Calculated properties

Task: estimate the r2SCAN result for BaCaZn4 (#71).
Answer: width of hyperbolic range 0.00 eV and mean interband ε2 from 800 to 2500 nm 37

Q: What does r2SCAN give for Pt9In2Sb (P4/mmm)?
A: The plasma frequency is 2.53 eV, the rms Fermi velocity is 2.90 ×10⁵ m/s, the resistivity times mean free path is 23.7 ×10⁻¹⁶ Ω m², the lowest plasma frequency is 2.50 eV, the highest plasma frequency is 2.55 eV and the resistivity times mean free path along best axis is 23.2 ×10⁻¹⁶ Ω m².

Q: What does r2SCAN give for VMnFeCo (F-43m)?
A: The nearest neighbours (Fe–Co) is 2.52 Å, the nearest neighbours (Mn–Co) is 2.52 Å and the nearest neighbours (V–Mn) is 2.52 Å.

Q: What does r2SCAN give for Mg2ZnNpO6 (#146)?
A: The electron mass (in the ab plane) is 3.4 m_e and the electron mass (along c) is 3.3 m_e.

Q: What does r2SCAN give for Hf4NiCu (#123)?
A: The mean Bader charge (Hf) is 0.74 e, the mean Bader charge (Ni) is -1.39 e and the mean Bader charge (Cu) is -1.19 e.

Task: estimate the r2SCAN result for Co2Al5 (#194).
Answer: absorption of a small sphere in water (400 to 700 nm) 11 μm²/μm³ and absorption of a small sphere in water (700 to 1350 nm) 4.3 μm²/μm³

Q: What does r2SCAN give for Na5TcO4F2 (Amm2)?
A: The hole mass (along b) is 5.8 m_e and the hole mass (along c) is 14 m_e.

Q: What does r2SCAN give for Pb3TiO5 (#4)?
A: The shear modulus is 22.4 GPa, the Young's modulus is 51.8 GPa, the Poisson ratio is 0.15, the density is 7.66 g/cm³, the hydrostatic bulk modulus is 24.7 GPa and the universal anisotropy index is 0.47.

Task: estimate the r2SCAN result for BaPtIrO6 (#149).
Answer: distance to the next valence band of its spin 0.07 eV

Task: estimate the r2SCAN result for La3Ni2Ga3 (#189).
Answer: formation energy -0.45 eV/atom

Task: estimate the r2SCAN result for MgTiIrAl (#216).
Answer: volume 15.0 Å³/atom

Task: estimate the r2SCAN result for LiAsTeO6 (#163).
Answer: electron density of states mass 0.50 m_e, effective density of conduction states at 300 K 8.9e+18 per cm³, distance to the next conduction band 0.61 eV, hole mass 4.7 m_e, hole density of states mass 8.4 m_e and effective density of valence states at 300 K 6.1e+20 per cm³

Task: estimate the r2SCAN result for NbNi3Au2 (#65).
Answer: calculated band gap 0.00 eV

Task: estimate the r2SCAN result for PdTi2S4 (#12).
Answer: field gradient Vzz (Ti) -1.05 ×10²¹ V/m², field gradient's asymmetry (Ti) 0.27, quadrupole coupling size (Ti) 6.25 MHz and highest NQR line (Ti) 1.33 MHz

Task: estimate the r2SCAN result for BaSr5Au6 (#65).
Answer: permittivity at 633 nm (ε1) -3.9 and permittivity at 633 nm (ε2) 5.5

Task: estimate the r2SCAN result for quartz-type BAsO4 (P3121).
Answer: hole mass (in the ab plane) 9.4 m_e and hole mass (along c) 3.6 m_e

Task: estimate the r2SCAN+rVV10 result for Sr2Pd3Bi4 (#139).
Answer: permittivity at 633 nm (ε1) -6.1 and permittivity at 633 nm (ε2) 9.4

Q: What does r2SCAN+rVV10 give for Tl2YGaBr6 (#146)?
A: The calculated least direct gap with spin-orbit coupling is 2.94 eV.

Task: estimate the r2SCAN result for La2ZnAl (#25).
Answer: permittivity at 633 nm (ε1) -6.0 and permittivity at 633 nm (ε2) 25

Q: What does r2SCAN give for PdCrO4 (#63)?
A: The electron mass (along c) is 1.6 m_e, the electron mass (along b) is 3.3 m_e and the electron mass (along a) is 4.5 m_e.

Q: What does r2SCAN give for AgMnIn4S8 (#160)?
A: The volume is 22.2 Å³/atom.

Task: estimate the HSE06 result for AuGaTe2 (#122).
Answer: calculated band gap 0.28 eV

Q: What does r2SCAN give for Pt8Al (I4/mmm)?
A: The nearest neighbours (Pt–Pt) is 2.70 Å and the nearest neighbours (Pt–Al) is 2.73 Å.

Task: estimate the r2SCAN result for CsPdCr2O8 (#147).
Answer: electron mass (in the ab plane) 2.6 m_e

Task: estimate the r2SCAN result for Nb3V3Ir2 (#155).
Answer: states at the Fermi level per eV per atom of its element (Nb 4d) 0.39, states at the Fermi level per eV per atom of its element (V 3d) 0.73 and states at the Fermi level per eV per atom of its element (Ir 5d) 0.25

Task: estimate the r2SCAN result for Nb4V2Ga3N3 (#15).
Answer: electrons per atom (filled shells, Ga 4p) 2.2, band centre from the Fermi level (filled shells, Ga 4p) -3.40 eV, electrons per atom (filled shells, N 2p) 4.0 and band centre from the Fermi level (filled shells, N 2p) -6.50 eV

Q: What does r2SCAN+rVV10 give for BaSnBi (#63)?
A: The states at Fermi level with spin-orbit coupling is 0.38 per eV per atom.

Q: What does r2SCAN give for U2PtAl3 (P63/mmc)?
A: The permittivity at 633 nm (ε1) is -1.4 and the permittivity at 633 nm (ε2) is 26.

Task: estimate the r2SCAN+U+rVV10 result for FePCl8 (#57).
Answer: calculated band gap 2.87 eV

Task: estimate the r2SCAN+rVV10 shifted to the HSE06 gap result for NaRaSb (P-62m).
Answer: refractive index at 589 nm (across c) 3.92 and refractive index at 589 nm (along c) 3.52

Q: What does r2SCAN give for LiBiZnO4 (#74)?
A: The formation energy is -1.39 eV/atom.

Q: What does r2SCAN give for RbBaF6 (#200)?
A: The electron effective mass is 43.00 m_e.